gas-phase reaction BiH2(NCO) → BiH2 + NCO; a collision-limit estimate on ωB97M(2)//PBE0-D3(BJ) (remark: not checked against measurements); log10 of an upper bound on the high-pressure rate constant in s⁻¹ at 200 °C: -13.9; log10 of an upper bound on the high-pressure rate constant in s⁻¹ at 300 °C: -8.4; log10 of an upper bound on the high-pressure rate constant in s⁻¹ at 400 °C: -4.5
gas-phase reaction InH3(OMe2) → InH3 + Me2O; a collision-limit estimate on ωB97M(2)//PBE0-D3(BJ) (remark: not checked against measurements); log10 of an upper bound on the high-pressure rate constant in s⁻¹ at 200 °C: 9.8; log10 of an upper bound on the high-pressure rate constant in s⁻¹ at 300 °C: 10.9; log10 of an upper bound on the high-pressure rate constant in s⁻¹ at 400 °C: 11.7
gas-phase reaction Cd(NMe2) → Cd + NMe2; a collision-limit estimate on CCSD(T)//PBE0-D3(BJ) (remark: not checked against measurements; a large T1 diagnostic; at the collision or kT/h limit); log10 of an upper bound on the high-pressure rate constant in s⁻¹ at 200 °C: 13.0; log10 of an upper bound on the high-pressure rate constant in s⁻¹ at 300 °C: 13.1
gas-phase reaction AgCl(CNMe) → AgCl + CNMe, CNMe: methyl isocyanide; a collision-limit estimate on ωB97M(2)//PBE0-D3(BJ) (remark: not checked against measurements); log10 of an upper bound on the high-pressure rate constant in s⁻¹ at 200 °C: -0.4; log10 of an upper bound on the high-pressure rate constant in s⁻¹ at 300 °C: 2.7; log10 of an upper bound on the high-pressure rate constant in s⁻¹ at 400 °C: 4.9
gas-phase reaction ReO3(NEt2) → ReO3 + NEt2; a collision-limit estimate on PBE0-D3(BJ) (remark: not checked against measurements); log10 of an upper bound on the high-pressure rate constant in s⁻¹ at 200 °C: -19.2; log10 of an upper bound on the high-pressure rate constant in s⁻¹ at 300 °C: -12.4; log10 of an upper bound on the high-pressure rate constant in s⁻¹ at 400 °C: -7.7
gas-phase reaction La(OiPr)3 → La(OiPr)2 + OiPr; a collision-limit estimate on CCSD(T)//PBE0-D3(BJ) (remark: not checked against measurements); log10 of an upper bound on the high-pressure rate constant in s⁻¹ at 200 °C: -31.1; log10 of an upper bound on the high-pressure rate constant in s⁻¹ at 300 °C: -22.2; log10 of an upper bound on the high-pressure rate constant in s⁻¹ at 400 °C: -16.0
gas-phase reaction GaCl2(NEtMe) → GaCl(NEtMe) + Cl; a collision-limit estimate on r²SCAN-D4//PBE0-D3(BJ) (remark: not checked against measurements); log10 of an upper bound on the high-pressure rate constant in s⁻¹ at 200 °C: -29.0; log10 of an upper bound on the high-pressure rate constant in s⁻¹ at 300 °C: -21.0; log10 of an upper bound on the high-pressure rate constant in s⁻¹ at 400 °C: -15.4
gas-phase reaction AlCl2(Me-amd) → AlCl(Me-amd) + Cl, Me-amd: N,N'-dimethylacetamidinato; a collision-limit estimate on PBE0-D3(BJ) (remark: not checked against measurements; a structure keeps a stray imaginary mode); log10 of an upper bound on the high-pressure rate constant in s⁻¹ at 200 °C: -39.0; log10 of an upper bound on the high-pressure rate constant in s⁻¹ at 300 °C: -29.2; log10 of an upper bound on the high-pressure rate constant in s⁻¹ at 400 °C: -22.3
gas-phase reaction [B(OH)3]2 → 2 B(OH)3; a collision-limit estimate on CCSD(T)//PBE0-D3(BJ) (remark: not checked against measurements; the dimer is a loose pair); log10 of an upper bound on the high-pressure rate constant in s⁻¹ at 200 °C: 12.9
gas-phase reaction IrCp(C2Me2)(CO) → IrCp(CO) + butyne, C2Me2: 2-butyne, butyne: 2-butyne; a collision-limit estimate on ωB97M-V//PBE0-D3(BJ) (remark: not checked against measurements; a ground state's spin is unsure); log10 of an upper bound on the high-pressure rate constant in s⁻¹ at 200 °C: -5.7; log10 of an upper bound on the high-pressure rate constant in s⁻¹ at 300 °C: -1.3; log10 of an upper bound on the high-pressure rate constant in s⁻¹ at 400 °C: 1.8
the gas-phase reaction ZrCl3(OSiH3) → ZrCl2(OSiH3) + Cl; a collision-limit estimate on ωB97M-V//PBE0-D3(BJ) (remark: not checked against measurements); log10 of an upper bound on the high-pressure rate constant in s⁻¹ at 200 °C: -35.2; log10 of an upper bound on the high-pressure rate constant in s⁻¹ at 300 °C: -25.9; log10 of an upper bound on the high-pressure rate constant in s⁻¹ at 400 °C: -19.4
gas-phase reaction P(NMe2)3 → P(NMe2)2 + NMe2; a collision-limit estimate on ωB97M(2)//PBE0-D3(BJ) (remark: not checked against measurements); log10 of an upper bound on the high-pressure rate constant in s⁻¹ at 200 °C: -11.9; log10 of an upper bound on the high-pressure rate constant in s⁻¹ at 300 °C: -6.2; log10 of an upper bound on the high-pressure rate constant in s⁻¹ at 400 °C: -2.3